First-principles data

Task: estimate the r²SCAN result for InGaS2Se (Cm) (+2.25% biaxial strain in the (001) plane).
Answer: volume 26 Å3/atom

Q: What does HSE give for rhombohedral Al$_3$AsInSb$_3$ (R3m, rhombohedral)?
A: The average electron effective mass is 0.10 m0.

Task: estimate the HSE result for tetragonal SSe$_2$TeZn$_4$ (P$\bar{4}$m2, tetragonal).
Answer: calculated direct band gap 2.161 eV

Q: What does r²SCAN give for rhombohedral HfS$_8$Sn$_3$ (R$\bar{3}$m, rhombohedral) (at the lattice parameters of TiSn$_3$S$_8$)?
A: The average nearest-neighbor distance is 2.558 angstrom and the Hf-site bond length averaged over the 6 nearest neighbours is 2.550 angstrom.

Task: estimate the DFT-LDA result for orthorhombic CoMnNi$_4$ (Pmm2, orthorhombic) (remark: doubtful).
Answer: enthalpy of formation 0.0 eV/atom

Task: estimate the DFT-LDA result for trigonal ordered Sn$_{0.5}$Ge$_{1.5}$C (P3m1, trigonal) (biaxial ε$_∥$ = +1.6%, (0001) plane).
Answer: density of states N(E) averaged over approximately E$_F$ ± 0.2 eV 0.113 states/eV per atom

Task: estimate the GGA-PBEsol result for orthorhombic ordered Hf$_{0.25}$Ti$_{0.75}$C (Cmmm, orthorhombic).
Answer: resistivity ρ at 300 K 14 μΩ-cm

Task: estimate the GFN1-xTB (tight binding) result for tetragonal ordered Ga$_{0.2}$Al$_{0.8}$P (I$\bar{4}$, tetragonal).
Answer: bulk modulus B$_0$ 65 GPa

Task: estimate the SevenNet-l3i5 (machine-learned potential) result for monoclinic InNa$_5$O$_4$ (P2/m, monoclinic).
Answer: bulk modulus B$_0$ 54 GPa

Q: What does DFT-LDA give for cubic PdSi$_2$ (Fm$\bar{3}$m, cubic)?
A: The density of states N(E) averaged over approximately E$_F$ ± 0.4 eV is 0.297 states/eV per atom.

Task: estimate the r²SCAN result for SrMgAuGe2 (I-4m2).
Answer: volume 22 Å3/atom

Q: What does r²SCAN give for tetragonal Al$_2$MgSe$_4$ (P$\bar{4}$2m, tetragonal)?
A: The calculated band gap is 2.7 eV.

Task: estimate the HSE06+D3(BJ) result for ScGaTe3 (Cmc21).
Answer: enthalpy of formation -0.9 eV/atom

Q: What does r2SCAN+SOC give for tetragonal AuCdNi$_2$ (P4/mmm, tetragonal) (under uniaxial strain of +1% in the [100] direction, other dimensions fixed)?
A: The density of states N(E) averaged over approximately E$_F$ ± 0.2 eV is 0.940 states/eV per atom, the mean Fermi velocity ⟨v$_F$⟩ is 2.836 10⁵ m/s, the energy relative to the unstrained structure is 0.937 meV per atom and the uniaxial normal stress (compression negative) is 2.140 GPa.

Q: What does BEEF-vdW give for orthorhombic Ge$_2$N$_2$O (Cmc2$_1$, orthorhombic) (+2% uniaxial strain parallel to [010])?
A: The energy relative to the unstrained structure is 2.317 meV per atom and the uniaxial normal stress (compression negative) is 2.726 GPa.

Task: estimate the HISS+SOC result for cubic Cd$_2$Y (Fd$\bar{3}$m, cubic).
Answer: density of states N(E) averaged over approximately E$_F$ ± 0.2 eV 0.548 states/eV per atom

Q: What does PET-MAD-S 1.6 (machine-learned potential) give for rhombohedral Be$_2$S$_3$Te$_2$Zn$_3$ (R3m, rhombohedral)?
A: The VRH shear modulus G is 34.99 GPa, the aggregate Young's modulus Y (VRH) is 88.82 GPa, the C$_{11}$ is 108.3 GPa, the C$_{12}$ is 42.63 GPa, the C$_{13}$ is 34.46 GPa and the C$_{33}$ is 139.9 GPa.

Q: What does SevenNet-0 (machine-learned potential) give for Sn4SSe2Te (P2/m) (on the lattice of Pb4SSe2Te)?
A: The lowest q = 0 optical phonon frequency ν$_{opt}$ (minus sign if imaginary) is -81.04 cm^-1.

Task: estimate the TM result for monoclinic HfMoS$_8$Sn$_2$ (C2/m, monoclinic).
Answer: density of states N(E) averaged over approximately E$_F$ ± 0.4 eV 0.450 states/eV per atom

Q: What does vdW-DF3-opt2 give for tetragonal NiRhZn$_2$ (P4/mmm, tetragonal)?
A: The density of states N(E) averaged over approximately E$_F$ ± 0.2 eV is 0.337 states/eV per atom and the mean Fermi velocity ⟨v$_F$⟩ is 5.366 10⁵ m/s.

Q: What does r²SCAN give for orthorhombic In$_2$N$_4$ScY (Pmm2, orthorhombic)?
A: The calculated band gap is 1.9 eV.

Task: estimate the GGA-PBEsol result for Ir2SbAsSe2 (P21).
Answer: enthalpy of formation -0.5 eV/atom

Task: estimate the r²SCAN result for tetragonal B$_4$Ga$_3$P$_7$ (I$\bar{4}$m2, tetragonal) (biaxial ε$_∥$ = -1%, (100) plane) (remark: without LO-TO splitting).
Answer: highest Γ-point phonon frequency 729 cm^-1

Q: What does HSE give for trigonal CaSr$_2$Te$_3$ (P$\bar{3}$m1, trigonal)?
A: The calculated band gap is 2.4 eV.

Q: What does HSE give for A15 PtTi$_3$ (at p = 4.5 GPa)?
A: The lowest q = 0 optical phonon frequency ν$_{opt}$ (minus sign if imaginary) is 123.2 cm^-1.

Q: What does GGA-PBEsol give for Ba2BN2Br (R-3m) (on the lattice of Ba2BN2Cl)?
A: The calculated direct band gap is 3.093 eV.

Q: What does r²SCAN give for hexagonal Ag$_2$Al$_3$La (P6/mmm, hexagonal) (at the lattice parameters of LaPd$_2$Al$_3$)?
A: The average nearest-neighbor distance is 2.741 angstrom and the Ag-site bond length averaged over the 6 nearest neighbours is 2.655 angstrom.

Q: What does DFT-LDA give for CsNO3 (Pmmn)?
A: The average high-frequency dielectric constant is 2.522 and the n$_∞$ (orientational average) is 1.588.
When CsNO3 (hexagonal, P31) is measured, the refractive index is 1.55.

Task: estimate the r2SCAN+rVV10 result for rhombohedral Ga$_2$Se$_2$Te (R$\bar{3}$m, rhombohedral) (+1% biaxial (0001) strain at constant perpendicular cell length).
Answer: lowest q = 0 optical phonon frequency ν$_{opt}$ (minus sign if imaginary) -55.49 cm^-1

Q: What does GGA-PBEsol give for rhombohedral Cl$_6$MnNa$_2$Sn (R3, rhombohedral) (at the lattice parameters of Na$_2$MnSnBr$_6$)?
A: The total magnetic moment per atom is 0.5 μB per atom.

Task: estimate the MS-PBEl result for tetragonal ordered MgTe$_{0.5}$Se$_{0.5}$ (P4/mmm, tetragonal) (periodic 1/1 multilayer).
Answer: average electron effective mass 0.25 m0

Task: estimate the r2SCAN+SOC result for rhombohedral BaMgPdSr (R3m, rhombohedral).
Answer: enthalpy of formation -0.3 eV/atom